anatase TiO2 (I4_1/amd), Al-H pair (Al(Ti)–H(i)), charge +1, spin 1/2, about Cs symmetry, nucleus: Ti with 6 O at 1.87 to 2.35 Å, 2.35 Å from the atom with the most spin by r2SCAN on HSE06 geometries (remark: a lower, rearranged state exists; in a test radical the isotropic part was over 25% off the all-electron value) -> isotropic ⁴⁷Ti hyperfine coupling a 1.87 MHz, axial ⁴⁷Ti hyperfine coupling b (A∥ = a + 2b) -0.06 MHz